Calculated properties

Crystal, Space group, System, Functional, Work function [eV]
orthorhombic Sc3P, Pnma, "(100)-oriented surface, outermost layer half a plane of Sc, subsurface Sc", r2SCAN, 3.18